Q: What does LAK on r2SCAN geometries give for an O atom (bonded to 3 Ga; 2.25 Å from the defect) at interstitial H (charge +1; as a hydroxyl; nearest metals Ga at 2.3 Å, Ga at 2.3 Å, Ga at 2.8 Å, Ga at 2.8 Å and Ga at 3.2 Å) in Ga2O3 (amorphous) (remark: such values missed their lab check; a learned potential made the glass)?
A: The ¹⁷O quadrupolar coupling constant C_Q is 6.17 MHz.

Q: What does r2SCAN ΔSCF give for an O atom (of a hydroxyl; neighbours Zn at 2.10 Å (which has 5 O), In at 2.30 Å (5 O), In at 2.47 Å (6 O), In at 2.58 Å (6 O); H at 0.975 Å; 0.97 Å from the defect) at interstitial H (charge -1; as a hydroxyl; nearest metals Zn at 2.3 Å, Ga at 2.5 Å, In at 2.7 Å, In at 2.7 Å and In at 2.7 Å) in amorphous oxide with a metal composition of In:Ga:Zn = 3:2:1 (remark: a learned potential made the glass; it may ionize in a larger cell; metals trap two of the electrons, and in HSE06 such forms are almost never as stable as charge +1; includes a lasting rearrangement of the glass; without the cell's charged background, about 0.2 eV higher per unit of positive charge)?
A: The O 1s chemical shift in binding energy, referenced to the average of all O sites in the defect-free film is 0.41 eV.

Task: estimate the ωB97M-V//ωB97X-D3(BJ) result for the gas-phase dissociation B(CH2tBu)Cl2 → BCl2 + CH2tBu (remark: not checked against measurements).
Answer: bond dissociation energy (BDE) at 0 K 4.49 eV

Q: What does transition-state theory on PBEsol give for an isolated Rh adatom at an Ti-alloyed A-type step edge on Rh(111) (Ti in alternate edge sites) (remark: the same calculation in r2SCAN+rVV10 missed its lab check on barriers; the added element's arrangement is assumed)?
A: The step-down hop rate per path at 25 °C is 0.0051 s⁻¹, the step-down hop rate per path at 100 °C is 4.5 s⁻¹, the step-down hop rate per path at 250 °C is 10000 s⁻¹ and the step-down hop rate per path at 400 °C is 730000 s⁻¹.

Q: What does r2SCAN+rVV10 give for Hf0.5Zr0.5O2 in the tetragonal P42/nmc phase (+2% biaxial strain relative to the polar phase's (101) plane, lowest-energy orientation for this phase, one Hf16Zr16O64 SQS cell) (remark: the tetragonal cell is distorted, and is tetragonal only on average)?
A: The density ρ is 8.202 g cm⁻³ and the effective polar phonon frequency is 235 cm-1.

Q: What does PBE0-D3(BJ)//ωB97X-D3(BJ) give for gaseous IrO2(OH)2 (name: dihydroxodioxoiridium) (remark: not checked against measurements)?
A: The vertical IE is 9.67 eV, the adiabatic ionization energy (AIE) is 9.41 eV, the EA (vertical) is 1.85 eV and the adiabatic electron affinity EA_ad is 2.81 eV.

Q: What does r2SCAN+rVV10 give for charge-compensated Al-doped tetragonal Hf0.5Zr0.5O2 (P42/nmc) with Al on 6.25% of cation sites and vacancies on 1.56% of O sites (-1% biaxial strain relative to the polar phase's (001) plane, lowest-energy orientation for this phase, one Hf15Zr15Al2O63 SQS cell)?
A: The average Born effective charge of Al is 3.23 e, the average Born effective charge of Hf is 5.21 e, the average Born effective charge of Zr is 5.34 e and the average Born effective charge of O is -2.61 e.

Task: estimate the RPBE + transition-state theory with a kT/h prefactor result for near-interface oxygen vacancy in a-Al2O3/a-InGaZnO4 (6.4 Å into the amorphous InGaZnO4 from interface 1, total charge 0, reaction: the O vacancy + H2 → 2 H on its cations) (remark: one path at one site in one model; an end point may not be fully relaxed; more than one step, with one saddle converged; the path dips below its end; not checked against measurements).
Answer: log10 of the backward rate constant in s⁻¹, including ZPE correction, at 125 °C 6.7 and log10 of the backward rate constant in s⁻¹, including ZPE correction, at 400 °C 9.5